HSE06 at r²SCAN's lattice run on CdTe, P substituting for Te next to P substituting for Te, charge +1, C2v symmetry, local vibrational mode: the highest of 5, shared by the defect's P and P finished: harmonic wavenumber (64-site cell, one k-point) = 484 cm-1
HSE06-D3(BJ)//r²SCAN+rVV10 run on otherwise clean GaN(10-10) with one Sc atom in the nearest like top site that isn't bonded to the site, reaction H* + H* → H2(g) (recombinative desorption) at two bonded surface atoms (Ga-H and N-H), 1.32 nm² cell (remark: not checked against measurements) finished: reaction energy (to the separated products) = 2.06 eV, reaction energy (to the adsorbed products, before desorption) = 1.77 eV, desorption energy of the gaseous product = 0.29 eV